Simulation summary

anti-K2NiF4-type As₂Ca₄O by derived from HSE06 and from an estimate of the branch point (r2SCAN) → E_BP − E_VBM (shifted) 0.971 eV
CdGaNO (Pca2₁, no. 29) by derived from HSE06 and from an estimate of the branch point (r2SCAN) → E_BP − E_VBM (shifted) 2.222 eV
Cd2AsBr (I-42d) by derived from HSE06 and from an estimate of the branch point (r2SCAN+rVV10) → E_BP − E_VBM (shifted) 1.165 eV
thallium indium gallium selenide TlInGa₂Se₄ (I422, no. 97) by derived from HSE06 and from an estimate of the branch point (r2SCAN) → E_BP − E_VBM (shifted) 0.516 eV
magnesium cadmium sulfide MgCd₂S₃ (Cmc2₁, no. 36) by derived from HSE06 and from an estimate of the branch point (r2SCAN) → E_BP − E_VBM (shifted) 2.119 eV
thallium indium sulfide TlInS₂ (R3̄m, no. 166) by derived from HSE06 and from an estimate of the branch point (r2SCAN) → E_BP − E_VBM (shifted) 0.492 eV
CdGeIn₂N₄ (Pmn2₁, no. 31) by derived from HSE06 and from an estimate of the branch point (r2SCAN) → E_BP − E_VBM (shifted) 1.935 eV
BaCdFP (P4/nmm, no. 129) by derived from HSE06 and from an estimate of the branch point (r2SCAN+rVV10) → E_BP − E_VBM (shifted) 0.284 eV
8H-SZn by derived from HSE06 and from an estimate of the branch point (r2SCAN) → E_BP − E_VBM (shifted) 1.880 eV
wurtzite ZnSe (P63mc) by derived from HSE06 and from an estimate of the branch point (r2SCAN) → E_BP − E_VBM (shifted) 1.467 eV
BaCdAsF (P4/nmm) by derived from HSE06 and from an estimate of the branch point (r2SCAN+rVV10) → E_BP − E_VBM (shifted) 0.097 eV
Ca4As2S (I-42d) by derived from HSE06 and from an estimate of the branch point (r2SCAN+rVV10) → E_BP − E_VBM (shifted) 0.752 eV
Ca₄N₂S (Cmcm, no. 63) by derived from HSE06 and from an estimate of the branch point (r2SCAN+rVV10) → E_BP − E_VBM (shifted) 1.255 eV
calcium zinc phosphide CaZn₂P₂ (P3̄m1, no. 164) by derived from HSE06 and from an estimate of the branch point (r2SCAN) → E_BP − E_VBM (shifted) 0.376 eV
chalcopyrite As₂CdSi by derived from HSE06 and from an estimate of the branch point (r2SCAN+rVV10) → E_BP − E_VBM (shifted) 0.4 eV
AsB₂P (I4̄2d, no. 122) by derived from HSE06 and from an estimate of the branch point (r2SCAN+rVV10) → E_BP − E_VBM (shifted) 0.298 eV